DFT results

Q: What does r2SCAN+rVV10 give for C12H22CoO6 in No. 2?
A: The DOS effective mass m_d* of the conduction band is 14 mₑ, the effective DOS N_c (T = 300 K) is 1.3e+21 per cm³, the separation between the lowest conduction band and the next one of the same spin is 0.23 eV, the spin splitting between the conduction band edges is 0.28 eV, the m_h* (DOS) is 13 mₑ and the hole effective density of states (Nv) at room temperature is 1.1e+21 per cm³.